Calculated properties

According to LAK, InSbSe2 [#166] has an atomic volume of 30.3 Å³ per atom.
At the PBEsol level, LaAgPdIn [#160] shows a bulk resistivity at room temperature of 71.4 μΩ·cm.
At the HSE06 level, La2CaAl [P4mm] (remark: without LO-TO splitting) shows a top zone-centre optical mode of 213 cm^-1.
At the HSE06 level, CsRbHg2Bi2 [#99] shows a density of states within about 0.2 eV of the Fermi energy of 0.216 states/eV per atom.
At the PBEsol level, NbSiSb [#129] shows a lowest Γ-point phonon frequency excluding acoustic modes (imaginary reported as negative) of 110.8 cm^-1, a basal-plane resistivity due to electron-phonon scattering at 300 K of 17.36 μΩ·cm, a c-axis ρ_e-ph at 300 K of 20.25 μΩ·cm, an EPC constant λ of 0.095 and an electron mean free path (EMFP) at 300 K of 23.97 nm.
At the PET-OMAD-S (machine-learned potential) level, TiIrPdCu [#216] shows an E_form of -0.48 eV atom⁻¹.
At the r²SCAN level, cubic CaSiO3 perovskite [Pm-3m] (+2% uniaxial strain along [001]) (remark: without LO-TO splitting) shows a top zone-centre optical mode of 754 cm^-1.
According to MS2, ZrRhAs [#216] has an atomic volume of 18.5 Å³ per atom.
According to PBEsol, K3Tl2InI6 [#8] has a direction-averaged optical dielectric constant of 4.241 and a zero-frequency electronic refractive index (directional average) of 2.059.
According to MS-B86bl, TiAgZnAl [Pmmm] has a density of states within about 0.2 eV of the Fermi energy of 0.651 states/eV per atom and a ⟨v_F⟩ of 4.099 10⁵ m/s.
According to PET-OMAD-S (machine-learned potential), ordered Hf0.5Zr0.5Ag [#99] has a lowest Γ-point phonon frequency excluding acoustic modes (imaginary reported as negative) of 116.8 cm^-1.
According to MACE-MPA-0 (machine-learned potential), CaPdAl6 [#123] (ε_biax = -0.8% in the (001) plane) has an atomic volume of 19.3 Å³ per atom.
According to PBEsol on HSE06 bands + SOC, WZ aluminum arsenide (-3.6% uniaxial deformation along [0001]) has a one-third of the trace of the electron mobility tensor at 300 K of 513.1 cm² V⁻¹ s⁻¹, an electron mobility along the stress direction at 300 K of 161.7 cm² V⁻¹ s⁻¹, an electron mobility μ_e at 300 K averaged over directions normal to the stress axis of 688.9 cm² V⁻¹ s⁻¹ and a hole mobility μ_h at 300 K (averaged over directions) of 375.4 cm² V⁻¹ s⁻¹. When unstrained AlAs (zincblende, F-43m) is measured, the electron mobility is 294 cm²/(V s) (300 K, drift mobility) and the hole mobility is 0.02 m²/(V s) (298 K).
According to HSE06, PdNiAuIn [#47] has a lowest Γ-point phonon frequency excluding acoustic modes (imaginary reported as negative) of 90.88 cm^-1.
According to AM05, RuZnGa2 [P4/mmm] has a density of states within about 0.2 eV of the Fermi energy of 0.503 states/eV per atom and a ⟨v_F⟩ of 4.887 10⁵ m/s.
According to r²SCAN, Mg2CdZn2Se5 [#160] has a hole effective mass (harmonic mean over directions) of 0.488 m_0.
According to DD-r2SCANH, Cs2TeN2 [#166] has a computed direct band gap of 2.939 eV.
According to PET-OMat-S (machine-learned potential), Mg2Zn3CdSe6 [#1] has a polycrystalline shear modulus in the Voigt-Reuss-Hill approximation of 20.24 GPa, a Hill Young's modulus E_H of 53.43 GPa, a frequency of the highest optical mode at Γ in the computed cell of 275.3 cm^-1, a ΔE_mix vs. Cmc21 MgZn2Se3 and Cmc21 MgCd2Se3 of 3.634 meV per atom, a Poisson's ratio (Hill) of 0.320 and a longitudinal wave speed c_L in a polycrystal of 4.132 km s⁻¹.
At the HSE06 level, titanium monosilicide [#123] shows a density of states within about 0.2 eV of the Fermi energy of 0.646 states/eV per atom.
At the LDA level, AuGaSe2 [#122] shows an E_form of -0.28 eV atom⁻¹.
According to MACE-MPA-0 (machine-learned potential), V4Ir [#12] has an atomic volume of 13.7 Å³ per atom.
At the MACE-MPA-0 (machine-learned potential) level, Zr2HfN3 [#71] shows a lowest Γ-point phonon frequency excluding acoustic modes (imaginary reported as negative) of 109.0 cm^-1.
According to r²SCAN, RuPt2Ag [#123] has an atomic volume of 15.3 Å³ per atom.
At the r²SCAN level, AgMg2GaSe4 [#121] shows a polycrystalline shear modulus in the Voigt-Reuss-Hill approximation of 17.59 GPa, a Hill Young's modulus E_H of 47.54 GPa, an elastic stiffness coefficient c11 of 69.45 GPa, an elastic stiffness coefficient c12 of 46.97 GPa and an elastic stiffness coefficient c13 of 46.18 GPa.